Within rev-vdW-DF2 with spin-orbit coupling, a Janus H-WSTe monolayer (Te-W-S, S facing up) on a single MoSe₂ layer in AbA BaB registry (bottom-up stacking notation, uppercase anions, strained into a commensurate 1×1 cell) (remark: not checked against measurements) is found to have a calculated band gap of 0.6 eV. A complex of Si-site P and Si-site B in β-trisilicon tetranitride (ground-state configuration in each charge state) was studied in DD-r²SCAN (remark: the pair may not be bound; not checked against measurements), where its minimum eigenvalue of the elastic dipole tensor P(q = -2), electron chemical potential at the VBM (positive for a defect that expands the host) equals -16.4 eV, its second-largest principal value of the elastic dipole tensor Pij at q = -2 with the Fermi level at the valence band edge (positive sign for expansion) equals -5.9 eV and its maximum principal elastic dipole, charge -2, EF − E_VBM = 0 (positive for expansion) equals -1.7 eV. monolayer GeS (SnS type) (at +2% strain along the zigzag axis with the other axis held, in a form with the cell's two metals shifted opposite ways, on the polar form's lattice) was studied in DFT (r2SCAN) (remark: not checked against measurements), where its energy relative to the polar phase equals 238.53 meV per 4-atom cell. Within DD-r²SCAN, a complex of H at an interstitial site and O-site Cl in Cu₂O (dicopper oxide) [Pn3̄m] (ground-state configuration in each charge state) (remark: the supercell may bias an open shell's anisotropy; not checked against measurements) is found to have a minimum eigenvalue of the elastic dipole tensor P(q = +1), electron chemical potential at the VBM (positive for a defect that expands the host) of 4.0 eV, a second-largest principal value of the elastic dipole tensor Pij at q = +1 with the Fermi level at the valence band edge (positive sign for expansion) of 5.2 eV and a maximum principal elastic dipole, charge +1, EF − E_VBM = 0 (positive for expansion) of 9.6 eV. Within DD-PBE0 on r²SCAN geometries, an extra Cu atom in amorphous SiBCN with 8% H (charge +2, Fermi level at mid-gap, mean over cells' lowest sites) (remark: not checked against measurements; the glass is a bond-switching model; the guest binds to a flaw of the glass in some cells; an electronic state is unsure; the glass settled further in some cells) is found to have an insertion energy relative to an isolated Cu atom of -1.87 eV. A complex of H at an interstitial site and Au on a lattice site in c-elemental silicon (charge -1, spin 1/2, about C1 symmetry, nucleus: Si with 3 Si at 2.32 to 2.34 Å, 1 H at 2.40 Å and 1 Au at 2.41 Å, 4.08 Å from the atom with the most spin) was studied in hybrid DFT (HSE06) (remark: rough, as it's sensitive to the k-mesh; the isotropic part lacks core polarization), where its isotropic ²⁹Si hyperfine parameter A_iso equals 26.2 MHz and its A_dip(²⁹Si) (A∥ = A_iso + 2A_dip) equals 1.43 MHz. Within DFT (r2SCAN), an O atom (of a hydroxyl; neighbours Zn at 1.99 Å (which has 4 O), In at 2.16 Å (6 O), Ga at 2.30 Å (5 O); H at 0.973 Å; 0.97 Å from the defect) at interstitial H (charge +1; as a hydroxyl; nearest metals Zn at 2.5 Å, In at 2.7 Å, Ga at 2.8 Å, Ga at 3.0 Å and In at 3.1 Å) in amorphous multicomponent oxide with In, Ga and Zn cations in a mole ratio of 3:1:2 (remark: not checked against measurements; a learned potential made the glass; the structure isn't a minimum in HSE06; without the cell's charged background, about 0.2 eV higher per unit of positive charge; with the core hole its sign may differ) is found to have an initial-state O 1s binding energy relative to the average for oxygen in the defect-free film of 1.06 eV and a ΔEB(O 1s, initial state) with respect to the same site in the defect-free cell of 1.54 eV. a freestanding (112)-oriented tetragonal ZrO₂ (P42/nmc) thin film with a thickness of 8 cation layers (indices based on a 3.6 × 3.6 × 5.2 Å unit cell, F substituted for 1 O per 37 Å² on each face, 2 F per O removed) was studied in PBEsol on r²SCAN+rVV10 geometries (remark: not checked against measurements), where its bulk energy of the parent phase with respect to monoclinic P21/c bulk equals 78.7 meV per cation.